## V_O filled by one H in amorphous In-Sn-O, In:Sn = 5:1, avg. over sites
DFT-HSE06 results
remark: a learned potential made the glass; not checked against measurements
energy change per H on filling the vacancy from H2 gas (negative if energy is released), charge state 0 when empty and +1 when filled, EF = EC: -0.93 eV
energy change per H on filling the vacancy from H2 gas (negative if energy is released), charge state +2 when empty and +1 when filled, EF = EC: 0.40 eV